Simulation summary

crystal	space group	case	theory	remark	result
hydroxylated α-cristobalite SiO2(101) (single silanols, 4.9 OH/nm²)	-	C atom (in C7H11NZr; bonded to 3 H and N; one of 2 alike) of the adsorbed product of the step O-Zr(C5H5)(NMe2)2* + H → O-Zr(C5H5)(NMe2)* + HNMe2 (earlier: ZrCp(NMe2)3 binds at O-H and loses NMe2 as HNMe2), 0.61 nm⁻² coverage	PBEsol ΔSCF on r2SCAN+rVV10 geometries	not checked against measurements; the product may have lower forms	C 1s core-level shift relative to C bonded to 3 H and N in gas-phase ZrCp(NMe2)3 -0.47 eV
pristine iridium (111) substrate	-	C atom (bonded to H and 2 C, and to Ir of the surface; one of 5 alike) of intact adsorbed aniline, 0.98 nm⁻² coverage	r2SCAN ΔSCF on r2SCAN+rVV10 geometries	not checked against measurements	C 1s binding energy plus the adsorbate-free surface's work function, relative to the binding energy of C bonded to H and 2 C in aniline vapor with heavy neighbors 1.39 and 1.39 Å away -0.13 eV; initial-state part of the C 1s shift (relative to C bonded to H and 2 C in gaseous aniline, 1.39 and 1.39 Å from its heavy neighbours, after adding the adsorbate-free surface's work function) 2.64 eV; final-state (screening) part of the C 1s shift (relative to C bonded to H and 2 C in gaseous aniline, 1.39 and 1.39 Å from its heavy neighbours, after adding the adsorbate-free surface's work function) -2.77 eV
fluorinated monoclinic HfO2(001) with 7.6 × 10¹⁴ bridging F atoms/cm²	-	C atom (in C3H9Si; bonded to 3 H and Si; C-Si 1.86 Å; one of 2 alike) of reacted SiMe3Cl (split into C3H9Si (on O) and Cl (on Hf)), 0.95 nm⁻² coverage	r2SCAN ΔSCF on r2SCAN+rVV10 geometries	not checked against measurements; one of several forms of this termination; the surface is metastable, as it has a lower form; other products may be lower	C 1s photoelectron line shift in binding energy, with C coordinated to 3 H and one Si in TMCS vapor set to zero -0.84 eV; initial-state part of the C 1s shift (relative to C bonded to 3 H and Si in gaseous SiMe3Cl) 0.16 eV; final-state (screening) part of the C 1s shift (relative to C bonded to 3 H and Si in gaseous SiMe3Cl) -1.00 eV
beta-Si3N4	P63/m, hexagonal	carbon-oxygen pair (CSi–ON), charge -1, on the N site with 3 Si at 1.73 to 1.74 Å, atom: C with 3 N at 1.51 to 1.54 Å and 1 Si at 1.95 Å, part of the defect	HSE06 ΔSCF on r2SCAN geometries	such values missed their lab check	C 1s core-level shift with respect to C_Si in the 0 charge state -4.13 eV
Al2O3 (amorphous, 7.2 surface OH per nm²)	-	C atom (bonded to 3 H and N) of intact adsorbed MeNH2, 0.90 nm⁻² coverage	HSE06 ΔSCF on r2SCAN+rVV10 geometries	not checked against measurements; one small patch, and a learned potential made the glass; the surface is metastable, as it has a lower form	core-level C 1s binding-energy shift (relative to C bonded to 3 H and N in gaseous MeNH2) 0.22 eV
TiSi2(001) (Strukturbericht C54, clean surface)	-	C atom (bonded to H and 2 C, and to Ti of the surface) of intact adsorbed pyridine, 0.64 nm⁻² coverage	RPBE ΔSCF on r2SCAN+rVV10 geometries	not checked against measurements; the thin slab distorts; the surface is metastable, as it has a lower form	core-level C 1s binding-energy shift (relative to C bonded to H and 2 C in gaseous pyridine, 1.39 and 1.39 Å from its heavy neighbours, after adding the adsorbate-free surface's work function) -3.00 eV
pristine ruthenium (0001) substrate	-	C atom (in C14H16Ru; bonded to 3 H and C; one of 2 alike) of reacted Ru(EtCp)2 (split into C14H16Ru (on Ru) and 2 × H (on Ru)), 0.99 nm⁻² coverage	RPBE ΔSCF on r2SCAN+rVV10 geometries	not checked against measurements; other products may be lower; the hole is probably overscreened in this small cell; a charge-transfer final state, so the main line may lie higher	core-level C 1s binding-energy shift (relative to C bonded to 3 H and C in gaseous Ru(EtCp)2, after adding the adsorbate-free surface's work function) 0.15 eV
pristine cobalt (0001) substrate	-	C atom (bonded to 3 H and S) of intact adsorbed MeSH, 1.19 nm⁻² coverage	r2SCAN ΔSCF on r2SCAN+rVV10 geometries	not checked against measurements; at best metastable, as a reacted form is lower	core-level C 1s binding-energy shift (relative to C bonded to 3 H and S in gaseous MeSH, after adding the adsorbate-free surface's work function) -1.51 eV; initial-state part of the C 1s shift (relative to C bonded to 3 H and S in gaseous MeSH, after adding the adsorbate-free surface's work function) 1.46 eV; final-state (screening) part of the C 1s shift (relative to C bonded to 3 H and S in gaseous MeSH, after adding the adsorbate-free surface's work function) -2.97 eV